Cu2ZnSnS4 (space group I-4), +2% uniaxial strain along [001] / r2SCAN+SOC / strain energy: 1.353 meV/atom / tension-positive uniaxial stress: 1.120 GPa